First-principles data

Ca3Mn2O7 [Cmcm, No. 63] by r²SCAN => hole effective mass (harmonic mean over directions) 2.312 m0, max. atomic spin moment m_s 2.641 μ_B
ordered Ge0.1875Si0.8125 [Pm, No. 6], (001) biaxial strain, ε = +1.5% by GFN1-xTB (tight binding) => hole effective mass (harmonic mean over directions) 0.307 m0
ordered PbS0.75Se0.25 [Imm2, No. 44] by rev-vdW-DF2 (remark: doubtful) => hole effective mass (harmonic mean over directions) 0.200 m0
diopside (CaMgO6Si2) [C2/c, No. 15] by r²SCAN (remark: doubtful) => hole effective mass (harmonic mean over directions) 2.094 m0
Hf2O8SiTi [I-4m2, No. 119] by PBEsol+U => hole effective mass (harmonic mean over directions) 4.180 m0
TiSiC2 [P-4m2] by GGA-PBEsol => hole effective mass (harmonic mean over directions) 1.182 m0, Hill-averaged shear modulus G_H 57.24 GPa, isotropic Young's modulus in the Voigt–Reuss–Hill (VRH) scheme 156.0 GPa, second-order elastic constant C11 357.8 GPa, second-order elastic constant C12 67.41 GPa
InGa3Se3S [P3m1], at 3 GPa by rev-vdW-DF2 => hole effective mass (harmonic mean over directions) 0.153 m0
Hg2S3SeZn2 [P3m1, No. 156] by r²SCAN => hole effective mass (harmonic mean over directions) 0.265 m0
ordered Ga0.75Al0.25P [Amm2, No. 38], pressure: 1.5 GPa by rSCAN => hole effective mass (harmonic mean over directions) 0.258 m0
As2Ga3P [P63mc, No. 186] by GGA-PBEsol => hole effective mass (harmonic mean over directions) 0.135 m0
Al2InN6Y3 [Cm, No. 8] by LDA => hole effective mass (harmonic mean over directions) 0.696 m0
ordered Sn0.2Si0.8C [R3m, No. 160], (0001) biaxial strain, ε = -1% by GFN1-xTB (tight binding) => hole effective mass (harmonic mean over directions) 1.151 m0, strain-induced change in total energy 3.662 meV atom⁻¹, average in-plane stress (tensile positive) -5.103 GPa
ordered In1.5Al0.5O3 [R3, No. 146] by r²SCAN (remark: doubtful) => hole effective mass (harmonic mean over directions) 2.617 m0
Ga4AlP5 [R3m], +4.5% shear strain between [11-20] and [1-100] by vdW-DF-C09 => hole effective mass (harmonic mean over directions) 0.225 m0, strain-induced change in total energy 6.973 meV atom⁻¹, τ_shear 2.401 GPa
CaGe2O5 [P-1, No. 2], [010] axis strained by +3%, remaining dimensions unchanged by revPBE+D3(BJ) (remark: doubtful) => hole effective mass (harmonic mean over directions) 2.857 m0
AsB4N3 [P-6m2, No. 187] by r2SCAN+D3(BJ) (remark: doubtful: the gap is so narrow that the bands may be inverted) => hole effective mass (harmonic mean over directions) 0.040 m0
LaO3Y [P-3m1, No. 164], (0001) biaxial strain, ε = +0.8% by r2SCAN+D3(BJ) => hole effective mass (harmonic mean over directions) 9.131 m0
Sc4Al3N7 [R-3m], +1% biaxial strain in the (0001) plane by GGA-PBEsol => hole effective mass (harmonic mean over directions) 0.436 m0, strain-induced change in total energy 3.202 meV atom⁻¹, average in-plane stress (tensile positive) 5.307 GPa
PbSi5Ge6 [Cm] by LAK => hole effective mass (harmonic mean over directions) 0.140 m0
gray selenium (Se), under uniaxial strain of -1.5% in the [11-20] direction by r2SCAN+rVV10 (remark: doubtful: it relaxed to a cell whose proportions differ from the given one's by over 8%) => hole effective mass (harmonic mean over directions) 0.367 m0, strain-induced change in total energy 0.288 meV atom⁻¹, uniaxial tensile stress (negative in compression) -0.191 GPa; vs measured: unstrained Se (trigonal, P3121): hole mass = 1.4 m_e (density-of-states)
LaMgMoNaO6 [F-43m, No. 216] by revTPSS (remark: doubtful) => hole effective mass (harmonic mean over directions) 1.522 m0
rock-salt NaBr [Fm-3m], -3.6% biaxial strain in the (001) plane, other dimensions held by LAK => hole effective mass (harmonic mean over directions) 0.950 m0, strain-induced change in total energy 21.83 meV atom⁻¹, average in-plane stress (tensile positive) -3.996 GPa
Pb2SnTiO6 [Pmm2] by GGA-PBEsol => hole effective mass (harmonic mean over directions) 0.562 m0
AgBr6Na2Sb [Fm-3m, No. 225] by rVV10 => hole effective mass (harmonic mean over directions) 0.316 m0
CdMg2O4Zn [P4mm, No. 99] by GGA-PBE => hole effective mass (harmonic mean over directions) 0.727 m0, Hill-averaged shear modulus G_H 51.15 GPa, isotropic Young's modulus in the Voigt–Reuss–Hill (VRH) scheme 135.1 GPa, second-order elastic constant C11 258.6 GPa, second-order elastic constant C12 76.25 GPa, second-order elastic constant C13 111.8 GPa
rutile GeO2 [P42/mnm], +2% biaxial strain in the (100) plane, other dimensions held by r²SCAN => hole effective mass (harmonic mean over directions) 1.357 m0, strain-induced change in total energy 13.38 meV atom⁻¹, average in-plane stress (tensile positive) 11.67 GPa
CsCl-type BrRb [Pm-3m, No. 221], under uniaxial strain of +0.75% in the [110] direction by PW91 (remark: doubtful) => hole effective mass (harmonic mean over directions) 1.135 m0
alpha-MgO4S, [010], [100] shear strain component = +3.6% by PBE+D3(BJ) (remark: doubtful) => hole effective mass (harmonic mean over directions) 1.911 m0
AlAsGaSb [P3m1, No. 156], (0001) biaxial strain, ε = +2% by SCAN => hole effective mass (harmonic mean over directions) 0.142 m0
In2SeS [P-6m2] by PBE+D3(BJ) (remark: doubtful: the differences between the cells may be largely numerical noise or rounding) => hole effective mass (harmonic mean over directions) 0.177 m0
CaHgSe3Sn [P-6, No. 174] by LDA (remark: doubtful: the gap is so narrow that the bands may be inverted) => hole effective mass (harmonic mean over directions) 0.699 m0
Al2LaO6Sc [Imm2, No. 44] by GGA-PBEsol => hole effective mass (harmonic mean over directions) 1.099 m0